Calculated properties

[PBEsol] ordered In0.6Ga0.4P0.8As0.2 (010) surface in Imm2, 4.1 Å film: surface energy = 0.58 J/m²
[PBEsol] CaMg2Sb2 (0001) surface in P-3m1, 7.5 Å film: surface energy = 0.59 J/m²
[PBEsol] rutile SnO2 in P42/mnm, (100) surface, 7.2 Å film: surface energy = 1.29 J/m²
[PBEsol] Li4BaN2 (110) surface in I41/amd, 6.8 Å film (remark: doubtful: it includes the strain energy of another functional's geometry): surface energy = 1.21 J/m²